Computed values

r2SCAN meta-GGA predicts that ZrTa (space group P-3m1) has a mass per unit volume of 11.01 g/cc, an average distance from each atom to its closest neighbor of 3.000 angstrom, a lattice parameter along the a axis of 3.000 angstrom, a cell length c of 10.54 angstrom and an avg. NN distance at the Zr site (12 neighbors) of 3.110 angstrom.